Calculated properties

Q: What does r2SCAN+rVV10 give for monoclinic LaBO$_{2}$F$_{2}$ (#5)?
A: The ΔH$_{f}$ is -3.66 eV/atom.

Q: What does HSE06 give for LiY2NbO6 (P21/c)?
A: The computed band gap is 5.15 eV.

Q: What does HSE06 give for LiPbBr3 (R-3)?
A: The computed E$_{g}$ (direct) is 3.95 eV.

Task: estimate the r2SCAN result for Ti3PbBi2 (P-6m2).
Answer: cell volume per atom 23.5 Å3/atom

Q: What does r2SCAN+U give for spinel nickel orthogermanate?
A: The density is 6.03 g/cc and the energy above the convex hull of competing phases is -49 meV atom⁻¹.

Task: estimate the r2SCAN result for hexagonal Lu$_{3}$Pt$_{2}$CuIn$_{3}$ (#189).
Answer: cell volume per atom 20.3 Å3/atom

Q: What does r2SCAN give for rhombohedral CaMgV$_{2}$O$_{4}$ (#166)?
A: The ΔH$_{f}$ is -2.63 eV/atom.

Task: estimate the r2SCAN+rVV10 result for tetragonal Ag$_{4}$(AsO$_{4}$)Cl (#82).
Answer: ΔH$_{f}$ -0.72 eV/atom

Task: estimate the r2SCAN+U result for orthorhombic K$_{2}$LiV$_{3}$O$_{9}$ (#33).
Answer: density 2.73 g/cc

Task: estimate the r2SCAN result for monoclinic AgAlSiS$_{4}$ (#7).
Answer: magnetic moment 0.00 μ_B/atom

Task: estimate the r2SCAN+rVV10 result for monoclinic mercury(I) tungstate (#15).
Answer: cell volume per atom 15.9 Å3/atom

Q: What does r2SCAN+rVV10 give for monoclinic ZrTi$_{2}$S$_{6}$ (#12)?
A: The density is 3.42 g/cc, the energy above the convex hull of competing phases is 18 meV atom⁻¹ and the cohesive energy per atom is 5.40 eV/atom.

Task: estimate the r2SCAN+U result for orthorhombic SrMnTc$_{2}$O$_{6}$ (#31).
Answer: magnetic moment 0.00 μ_B/atom

Task: estimate the r2SCAN result for Ca4Rh9Pb3B2 (P-6m2).
Answer: magnetic moment 0.00 μ_B/atom

Task: estimate the r2SCAN result for V4TcAs4 (I4/m).
Answer: ΔH$_{f}$ -0.56 eV/atom

Task: estimate the r2SCAN result for Cs2NaP7 (Cm).
Answer: computed band gap 1.99 eV

Task: estimate the r2SCAN+U result for monoclinic lithium nickel dioxide (#12).
Answer: maximum local magnetic moment 0.98 Bohr magnetons and energy change from FM to the most stable non-FM ordering -7 meV per magnetic atom

Task: estimate the HSE06 result for TlIrTe2 (P-3m1).
Answer: computed band gap 0.00 eV

Q: What does r2SCAN+rVV10 give for rocksaline MgWN$_{2}$?
A: The G-modulus is 219 GPa and the E is 522 GPa.

Task: estimate the r2SCAN result for tetragonal NaAg$_{2}$PS$_{4}$ (#121).
Answer: magnetic moment 0.00 μ_B/atom

Q: What does r2SCAN+rVV10 give for orthorhombic boron fluoride oxide (#38)?
A: The magnetic moment is 0.00 μ_B/atom.

Task: estimate the PBE result for orthorhombic BaMgAg (#62).
Answer: cell volume per atom 31.2 Å3/atom

Task: estimate the r2SCAN result for hexagonal MnCuGe (#186).
Answer: ΔH$_{f}$ -0.08 eV/atom

Task: estimate the PBE+U result for monoclinic CsCr$_{2}$F$_{6}$ (#12).
Answer: computed band gap 0.66 eV